Simulation summary

compound	space group	method	volume [Å³/atom]
ordered Sn0.5Si0.5O2	P-42_1m	rigid-ion Morse (force field)	10.1
Cd2Be2S3Te	P3m1	MACE-MPA-0 (machine-learned potential)	21.6
Si2CGe	Pmn2_1	SevenNet-0 (machine-learned potential)	15.6
P2Te3	Pnma	MACE-MPA-0 (machine-learned potential)	30.3
ordered MoS1.5Se0.5	P2_1/m	rev-vdW-DF2	18.6
InGaAsSb	Cm	PET-MAD-S 1.6 (machine-learned potential)	28.7
ordered InAs0.5P0.5	Cm	GFN1-xTB (tight binding)	27.2
ordered Ga0.5Al0.5P	R3m	PBE	20.9